Computed values

1. clean monoclinic HfO$_2$(001) surface, Mo atom (bonded to 6 F, and to O of the surface) of intact adsorbed MoF6, coverage 0.95 per nm²: r²SCAN ΔSCF on r²SCAN+rVV10 geometries (remark: not checked against measurements; the surface is metastable, as it has a lower form; partly dissociated, with a bond stretched by over 18%; at best metastable, as a reacted form is lower; a bond of the surface opens; less sure, as electrons probably drifted into a level that the hole pulls down; less sure for a transition metal in a compound) ΔBE(Mo 3d5/2) vs. gas-phase MoF$_6$ (reference Mo bonded to 6 F) -3.43 eV, Mo 3d5/2 BE shift due to final-state effects, referenced to Mo with 6 bonded F neighbors in MoF$_6$ vapor -2.47 eV
2. otherwise H-saturated Si(110), reaction Si3H8(g) → SiH(SiH3)2* + H* (dissociative adsorption) at two top atoms that face each other across a trough (bare Si and bare Si), 1.25 nm² cell: rev-vdW-DF2//r²SCAN+rVV10 (remark: r2SCAN+rVV10 missed its lab check on barriers; the saddle may be that of another motion) energy barrier measured from the adsorbed state 0.01 eV, apparent activation energy (TS relative to the separated reactants) -0.53 eV, reverse reaction barrier 2.05 eV, overall barrier height, largest energy difference between any state and a later, higher one 0.01 eV